Computed values

Calculations on Ra2LaBiO6 [R-3] with SOGGA yield a computed minimum direct band gap of 2.257 eV.
Calculations on AgAlTe2 [Pmn2_1] (under biaxial strain of +0.8% in the (100) plane) with SCAN+rVV10 yield an elastic strain energy of 0.578 meV atom⁻¹ and a mean in-plane normal stress in the tension-positive convention of 0.500 GPa.